NaTlO [P6$_3$mc, no. 186] | GGA-PBEsol | conduction-band effective mass: 0.26 m₀
ordered Hf$_{0.5}$Zr$_{0.5}$O$_2$ [P2$_1$/m, no. 11], +1% isotropic strain within the (001) plane | GGA-PBEsol | conduction-band effective mass: 0.85 m₀
cubic lead scandium tantalate | r²SCAN | conduction-band effective mass: 0.29 m₀
InGaO$_3$ [R32, no. 155], -2.4% isotropic strain within the (0001) plane | RPBE | conduction-band effective mass: 0.16 m₀